DFT results

TiPdSi2 (Pmn21), Al substituting for Si (next to 4 Pd, 4 Si and 3 Ti), 1 in 16; PET-OMat-S (machine-learned potential); substitution energy: -0.6 eV
NiAs-type CrSb (P63/mmc), (11-20) surface, 8.0 Å film; r2SCAN; net magnetic moment μ: 1.6 μB/atom
GaAl<sub>3</sub>O<sub>6</sub> (R3, #146), neutral V<sub>Al</sub> defect (site 3 of 3), 40-atom cell, from the pure elements; SevenNet-l3i5 (machine-learned potential); ΔE<sub>f</sub>: 11.4 eV
ScAl3O6 (Cm); LDA; m<sub>h</sub>* (harmonic average over directions): 2.056 m₀
LiC<sub>6</sub> (10-10) (P6/mmm, #191), 7.5 Å film; PBE; work function φ: 5.6 eV
rutile titanium dioxide (1 0 0) (P4<sub>2</sub>/mnm, #136), 11.6 Å film; PBE; surface energy: 0.6 J/m² [experiment: TiO2 (rutile, P42/mnm): mean surface energy 2.2 J/m² (anhydrous surface)]
stishovite (silica), (1 0 0) surface plane, 19.0 Å film; HSE06@PBE; electron affinity χ: 3.4 eV [experiment: SiO2 (phase not stated): electron affinity 0.9 eV]
CaGa<sub>2</sub>P<sub>2</sub> (P6<sub>3</sub>/mmc, #194); PBE; volume per atom: 21 Å³/atom